DFT results

Calculations on Ba$_{6}$Ge$_{5}$N$_{2}$(001) surface (Pmmn) (terminated by 2 Ba over Ge) with r2SCAN yield a work function of 1.6 eV.
With r2SCAN, we obtain for AlAuY(001) surface (Pnma) (terminated by Al over Au) a work function of 4.3 eV.
Calculations on Ge$_{4}$Sr$_{3}$Zn$_{4}$(010) surface (Immm) (terminated by Ge4Sr3Zn4 over Ge4Sr3Zn4) with r2SCAN yield a work function of 3.7 eV.
With r2SCAN, we obtain for MnPd$_{7}$(010) surface (Cmmm) (terminated by 2 Pd over 2 Pd and MnPd) a work function of 4.7 eV.
With r2SCAN+rVV10, we obtain for AsSbSnZn(0001) surface (R3m) (terminated by Sb over Sn) a work function of 4.9 eV.
With r2SCAN, we obtain for CoFe$_{7}$(001) surface (C2/m) (terminated by a half layer of Fe over Fe, Fe, Fe and Co) a work function of 3.9 eV.
Calculations on HfV$_{2}$(110) surface (I4$_{1}$22) (terminated by a half layer of Hf over 2 V) with r2SCAN yield a work function of 3.6 eV.
With r2SCAN, we obtain for the (11-21) surface of Sc3O (P63/mcm) (ending in Sc over 2 Sc) a work function of 3.5 eV.
Calculations on N$_{5}$ScTi$_{4}$(001) surface (Immm) (terminated by a half layer of ScN over TiN) with r2SCAN yield a work function of 2.0 eV.
With r2SCAN, we obtain for AuGaLa(001) surface (Imm2) (terminated by La over La and 2 Au) a work function of 2.5 eV.
With r2SCAN, we obtain for Ag$_{2}$Pd$_{3}$S(110) surface (P4$_{1}$32) (terminated by 2 Ag over 2 Pd) a work function of 4.4 eV.
With r2SCAN+rVV10, we obtain for Ba$_{3}$OSn(101) surface (Imma) (terminated by Ba over Ba$_{2}$O$_{2}$) a work function of 2.6 eV.
Calculations on the (10-11) surface of LaAl12O19 (P63mc) (ending in Al (out of Al2O4) over O (out of AlO), O (out of AlO), 2 O (out of Al3O2), 2 O (out of 5 O) and 2 Al) with r2SCAN yield a work function of 2.6 eV.
Calculations on Co$_{4}$Ni(101) surface (I4/m) (terminated by a half layer of Ni over Co) with r2SCAN yield a work function of 4.4 eV.
With r2SCAN, we obtain for GaMnV$_{6}$(110) surface (Pm-3) (terminated by 2 V over MnGa) a work function of 4.0 eV.
Calculations on cubic Laves phase Cr$_{2}$Nb(111) surface (terminated by a half layer of Cr over Nb) with r2SCAN yield a work function of 3.3 eV.